The band of the twist of CH2 bonded to C and N (mixed with the wag of CH2 bonded to C and N; the higher in wavenumber of 2 such; 2 modes per cell) at the reacting site after the step O-H* + Hf(NEtMe)4 → O-Hf(NEtMe)3* + HNEtMe on Q³ α-cristobalite SiO$_2$(101) surface (4.9 SiOH nm⁻²) (supercell cross-section 1.6 nm²) was studied in rev-vdW-DF2 (remark: such values missed their lab check in r2SCAN+rVV10; the product may have lower forms), where its harmonic wavenumber (intensity-weighted mean) equals 1287 cm-1.